Calculated properties

Compound & Symmetry & Case & Method & Remark & Result \\
\hline
diamond cubic Si & Fd-3m & interstitial C next to interstitial O, charge +1, spin 1/2, about Cs symmetry, nucleus: Si with 4 Si at 2.32 to 2.36 Å, 3.42 Å from the atom with the most spin, mean of 2 alike & r2SCAN on HSE06 geometries & sensitive to the k-mesh & Voronoi spin population of the atom 0.040 electrons \\
zircon-type HfO$_4$Si & - & (Vac$_{O}$ + Vac$_{Si}$) complex, charge -1, spin 1/2, about C1 symmetry, nucleus: Hf with 8 O at 1.92 to 2.37 Å, 4.48 Å from the atom with the most spin & PBEsol on HSE06 geometries & this charge is never the stable one; the isotropic part lacks core polarization & Hf-177 isotropic HFCC 15.0 MHz; axial hyperfine constant b of hafnium-177 with A∥ = a + 2b 1.98 MHz \\
dangling bond on an As atom bonded to one Al, one Ga and one In, near the interface of Al$_2$O$_3$ with As-terminated In$_{0.5}$Ga$_{0.5}$As(001) & - & 1.1 Å into the In0.5Ga0.5As from interface 1, the upper As-terminated (001) face of In0.5Ga0.5As against Al2O3, total charge +1, reaction: As-H + H in a bond of the channel → bare As + H2 & HISS & one path at one site in one model; the bonds that change differ from those named; not checked against measurements & energy barrier from the initial state to the transition state 1.62 eV; reverse barrier 1.28 eV; reaction energy 0.34 eV \\
NbP & I4$_1$md & free-standing [110] nanowire (d = 0.93 nm), longitudinal transport at 300 K, one 20-atom Nb$_{10}$P$_{10}$ unit per period & PBEsol + non-self-consistent spin-orbit coupling on rescaled r2SCAN geometries & not checked against measurements; partly reconstructed from the ideal cut; functionals differ widely on its moments; the k-mesh may miscount a channel & ballistic conductance 4.47 G₀; ballistic conductance per unit cross-sectional area 0.519 ×10¹⁵ S/m²; ballistic conductance per unit area normalised by its bulk value 8.04; conductivity relative to bulk at the same constant relaxation time 4.16 \\
zinc blende GeSi & F$\bar{4}$3m & Sc$_{Ge}$ & DFT-r2SCAN & - & d$_{min}$(Sc–Si), q = 0 2.56 angstrom; scandium displacement from the lattice site in the 0 charge state 0.62 angstrom; d$_{min}$(Sc–Si), q = -1 2.68 angstrom; scandium displacement from the lattice site in the -1 charge state 1.00 angstrom \\
free-standing ZrO$_2$ slab (parent phase: tetragonal P42/nmc, orientation: (110), cation layers: 4) & - & orientation given for a 3.6 × 3.6 × 5.2 Å bulk cell, each surface carrying 2 adsorbed H$_2$O per 26 Å² & HSE06 on r2SCAN+rVV10 geometries & not checked against measurements & relative energy ΔE taking the bulk m-phase (P21/c) and isolated H$_2$O at 0 K as zero 46.7 meV per cation; E$_{rel}$ of the parent crystal (reference: bulk monoclinic P21/c) 95.3 meV per cation \\
a-Ta$_2$O$_5$ slab with 4.7 surface OH per nm² & - & reaction O-H* + Hf(NMe2)4 → O-Hf(NMe2)3* + HNMe2 (Hf(NMe2)4 = tetrakis(dimethylamido)hafnium) at a full inhibitor layer of trimethoxy(propyl)silane (bound by Si(nPr)(OMe)3 + H* → SiC5H13O2* + CH4O; 1.6 per nm²), lateral cell area: 1.27 nm² & r2SCAN+rVV10 & not checked against measurements; one patch of a glass that a learned potential made; other bonds change too; the slab has a lower form & energy of the transition state with respect to the separated reactants -1.55 eV; reaction energy from the separated reactants to the adsorbed products -2.14 eV; ΔE$_{rxn}$ (separated reactants → separated products) -1.84 eV \\
one Sc atom on free-standing monolayer 1H-MoSe2 with one Se vacancy in the upper face & - & where it lands from below & r2SCAN+rVV10 & - & Bader partial charge of scandium 1.47 e; m$_{Hirshfeld}$(Sc) 0.55 μ_B; net magnetic moment (spin) 3 μ_B; nearest-neighbor Sc–Se distance 2.44 angstrom \\